DFT results

Task: estimate the PBE result for ordered SnS0.5Se0.5 (space group P21/c) (remark: doubtful: it includes the strain energy of another functional's geometry).
Answer: energy relative to the Pmn21 ordering -0.576 meV per atom